First-principles data

Q: What does HSE06 give for BiBr$_6$CdRb (P312, No. 149)?
A: The ΔH$_f$ is -1.19 eV atom⁻¹.

Task: estimate the MACE-MPA-0 (machine-learned potential) result for La$_4$SrTe$_5$ (I4/mmm, No. 139).
Answer: ΔH$_f$ -1.64 eV atom⁻¹

Q: What does PET-OMat-S (machine-learned potential) give for Pb$_4$Se$_5$Sr$_2$Te (C2, No. 5)?
A: The ΔH$_f$ is -1.02 eV atom⁻¹.

Task: estimate the LDA result for AlAs$_2$Ga$_3$Sb$_2$ (Amm2, No. 38) (remark: doubtful: it includes the strain energy of another functional's geometry).
Answer: ΔH$_f$ -0.20 eV atom⁻¹

Task: estimate the LDA result for RbLi2BiCl6 (R-3) (remark: doubtful: it includes the strain energy of another functional's geometry).
Answer: ΔH$_f$ -1.70 eV atom⁻¹

Q: What does PBEsol give for MgO$_4$V$_2$ (P3m1, No. 156)?
A: The ΔH$_f$ is -2.42 eV atom⁻¹.

Q: What does r²SCAN give for Co$_2$Lu$_4$Mg$_3$ (P2/m, No. 10)?
A: The ΔH$_f$ is -0.10 eV atom⁻¹.

Task: estimate the MACE-MPA-0 (machine-learned potential) result for Se$_4$Sn$_2$Te$_2$Ti (C2/m, No. 12) (remark: doubtful: it includes the strain energy of another functional's geometry).
Answer: ΔH$_f$ -0.47 eV atom⁻¹